{"formula": "OH-covered wurtzite CoO(0001) (5.7 bridging OH/nm²) as a model for the native oxide on Co", "case": "reaction OH* + Hacac → acac* + H2O (Hacac = acetylacetone (enol)), 1.40 nm² periodic slab model", "xc": "r2SCAN+rVV10", "zero-point energy of the transition state less that of the separated reactants [eV]": 0.02}
{"formula": "Al₂SiO₅ (amorphous)", "case": "reaction Si-O + H2O → Si-OH + H-O of one molecule with one Si-O bond, at one 1.61 Å bond selected for low product energy, attacked Si coordinated by 4 O, leaving O by 1 Si and 1 Al, Si–O–Al angle 113°", "xc": "r2SCAN+rVV10", "remark": "a learned potential made the glass; other bonds change too; the highest of 2 saddles; a higher saddle may lie on the way", "zero-point energy correction to the transition-state energy relative to the free gas and the empty glass [eV]": -0.01}
{"formula": "TiO₂ (amorphous)", "case": "reaction Ti-O + H2O → Ti-OH + H-O of one molecule with one Ti-O bond, single typical site: bond length 2.02 Å, Ti under attack with 6 O neighbors, departing O with 3 Ti neighbors and angles to the bond of 101° and 138°", "xc": "r2SCAN+rVV10", "remark": "a learned potential made the glass; other bonds change too; rough, as the saddle's unstable mode wasn't resolved; the attacked bond doesn't fully break; a higher saddle may lie on the way", "zero-point energy correction to the transition-state energy relative to the free gas and the empty glass [eV]": 0.07}
{"formula": "MgSiO₃ (amorphous)", "case": "reaction Mg-O + HF → Mg-F + H-O of one molecule with one Mg-O bond, at one 2.02 Å bond picked for a low product, with the attacked Mg bonded to 5 O, and the leaving O to 1 Si and 2 Mg at angles of 91° and 137° to the bond", "xc": "r2SCAN+rVV10", "remark": "a learned potential made the glass; other bonds change too; rough, as the saddle's unstable mode wasn't resolved; a higher saddle may lie on the way; counted from a lower form of the glass", "zero-point energy correction to the transition-state energy relative to the free gas and the empty glass [eV]": 0.05}
{"formula": "amorphous SiCN:H with a hydrogen content of 39 at.% (simulation cell Si₃₆N₂₂C₂₈H₅₄)", "case": "reaction Si-C + HCl → Si-Cl + H-C of one molecule with one Si-C bond, one bond selected for low E_TS, r = 1.92 Å, θ(Si–C–X) = 93°/102°/146°, nearest neighbors of attacked Si: 2 N and 2 C, of leaving C: 1 H and 3 Si", "xc": "r2SCAN+rVV10", "remark": "the glass is a bond-switching model; the highest of 2 saddles; rough, as the saddle's unstable mode wasn't resolved", "zero-point energy correction to the transition-state energy relative to the free gas and the empty glass [eV]": 0.07}
{"formula": "amorphous SiBCN with 8 at.% H (Si₂₈B₂₄N₅₄C₈H₁₀ model)", "case": "reaction Si-N + HF → Si-F + H-N of one molecule with one Si-N bond, one site chosen for a low TS energy: bond length 1.86 Å, Si under attack bound to 3 N and 1 C, departing N bound to 3 Si at 107° and 119° from the bond", "xc": "r2SCAN+rVV10", "remark": "the glass is a bond-switching model; this glass's gap and easiest reactions may be those of defects; the attacked bond doesn't fully break", "zero-point energy correction to the transition-state energy relative to the free gas and the empty glass [eV]": -0.02, "zero-point vibrational energy correction to the reaction energy (isolated molecule and bare glass as reactants) [eV]": 0.13}
{"formula": "Si(100)-(2×1):Cl with one Cl on each dimer atom", "case": "etch step (*Ge)SiCl3 + Cl(g) → *Ge• + SiCl4(g) (Cl• breaking the last Si-Ge back bond, from the Si side; once the site has reacted with 2 Cl2; Ge in place of two of the site's Si neighbours), in-plane supercell area: 1.18 nm2", "xc": "r2SCAN+rVV10", "remark": "includes the strain of a crowded layer; without the halogen atom's spin-orbit coupling", "zero-point contribution to the energy of the transition state above the separated reactants [eV]": 0.00, "ZPE contribution to the adsorption energy of the unreacted adsorbed state [eV]": 0.01, "reaction ZPE change, ΔZPE_rxn (separated products minus separated reactants) [eV]": 0.03}
{"formula": "phosphosilicate glass with one P to eight Si (modelled as Si32P4O74)", "case": "reaction Si-O + HCl → Si-Cl + H-O of one molecule with one Si-O bond, at one 1.63 Å bond picked for a low transition state, with the attacked Si bonded to 4 O, and the leaving O to 2 Si at an angle of 137° to the bond", "xc": "r2SCAN+rVV10", "remark": "the glass is a bond-switching model; the highest of 2 saddles; rough, as the saddle's unstable mode wasn't resolved", "zero-point energy correction to the transition-state energy relative to the free gas and the empty glass [eV]": 0.12}
{"formula": "α-quartz SiO2(0001) with 9.7 geminal silanols per nm²", "case": "etch step (*O)SiCl3 + HCl(g) + H2O(g) → *OH + H2O(g) + SiCl4(g) (HCl breaking the last Si-O back bond, with H2O as the proton's relay; once the site has reacted with 1 HCl), 1.44 nm² cell", "xc": "r2SCAN+rVV10", "zero-point energy difference, transition state minus isolated reactants [eV]": 0.04, "zero-point correction ΔE_ZPE to the energy of reaction from isolated reactants to isolated products [eV]": 0.11}
{"formula": "Zn₂SiO₄ (amorphous)", "case": "reaction Si-O + H2O → Si-OH + H-O of one molecule with one Si-O bond, one site chosen for a low-lying TS, bond length 1.62 Å, attacked Si neighbors: 4 O, leaving O neighbors: 1 Si + 2 Zn, angles to the bond: 95°, 142°", "xc": "r2SCAN+rVV10", "remark": "a learned potential made the glass; other bonds change too; rough, as the saddle's unstable mode wasn't resolved; the attacked bond doesn't fully break; includes a lasting rearrangement of the glass", "zero-point energy correction to the transition-state energy relative to the free gas and the empty glass [eV]": 0.09}
{"formula": "organosilicate glass (SiCOH) with CH2 as a quarter of its bridges (modelled as Si32C16O48H32)", "case": "reaction Si-O + H2 → Si-H + H-O of one molecule with one Si-O bond, at one 1.63 Å bond picked for a low transition state, with the attacked Si bonded to 3 O and 1 C, and the leaving O to 2 Si at an angle of 127° to the bond", "xc": "r2SCAN+rVV10", "remark": "the glass is a bond-switching model; the highest of 2 saddles", "zero-point energy correction to the transition-state energy relative to the free gas and the empty glass [eV]": 0.12}
{"formula": "amorphous SiCN:H with a hydrogen content of 21 at.% (simulation cell Si₄₆N₃₂C₂₆H₂₈)", "case": "reaction Si-C + NH3 → Si-NH2 + H-C of one molecule with one Si-C bond, at one 1.96 Å Si–C bond selected for a low transition-state energy, attacked Si coordinated by 1 H and 3 C, leaving C by 4 Si at 87°, 99° and 117° to that bond", "xc": "r2SCAN+rVV10", "remark": "the glass is a bond-switching model; other bonds change too; this glass's gap and easiest reactions may be those of defects; the highest of 2 saddles; rough, as the saddle's unstable mode wasn't resolved", "zero-point energy correction to the transition-state energy relative to the free gas and the empty glass [eV]": 0.13}